Calculated properties

formula & case & method & remark & thermodynamic transition level ε(+4/+3) relative to the valence band maximum of amorphous InGaZn4O7 [eV] & (+4/+3) charge transition level below the CBM of amorphous InGaZn4O7 [eV] & thermodynamic transition level ε(+4/+3) relative to the valence band maximum of amorphous Al2O3 [eV] & (+4/+3) charge transition level below the CBM of amorphous Al2O3 [eV] & thermodynamic transition level ε(+1/0) relative to the valence band maximum of amorphous InGaZn4O7 [eV] & (+1/0) charge transition level below the CBM of amorphous InGaZn4O7 [eV] \\
\hline
N on O's site near the interface of amorphous Al2O3 on amorphous InGaZn4O7 & 0.3 Å into the amorphous Al2O3 from interface 1, at a site bonded to 1 Al + 1 Ga + 2 Zn & hybrid DFT (HSE06) & one site in one model; a metastable level; includes a wider rearrangement of the stack; not converged with the cell's size; this method missed its lab check & 1.53 & 0.95 & 1.40 & 4.04 & 1.28 & 1.20 \\